DFT results

| formula | case | functional | remark | result |
|---|---|---|---|---|
| non-crystalline In–Ga–Zn oxide with [In]:[Ga]:[Zn] = 1:4:1 | O atom (bonded to 2 In and 2 Ga; to 1 In and 2 Ga without the defect; 2.44 Å from the defect) at interstitial H (charge -1; as H on metal; nearest metals Ga at 1.6 Å, Ga at 2.2 Å, Ga at 3.2 Å, Ga at 3.3 Å and In at 3.4 Å) | LAK on r2SCAN geometries | such values missed their lab check; a learned potential made the glass; usually not the lowest form at this charge; includes a lasting rearrangement of the glass | quadrupole coupling C_Q of ¹⁷O 3.04 MHz |
| CHCHCCHCH(ads) → CHCHCCH(ads) + CH(ads) on Mo(110) | - | harmonic transition-state theory on r2SCAN+rVV10//rev-vdW-DF2 | the same calculation in rev-vdW-DF2 missed its lab check on barriers | log10 of the forward rate constant in s⁻¹ (200 °C) 8.3; log10 of the forward rate constant in s⁻¹ (300 °C) 9.1; log10 of the forward rate constant in s⁻¹ (400 °C) 9.8; log10 of the backward rate constant in s⁻¹ (300 °C, per site at unit coverages) 1.0 |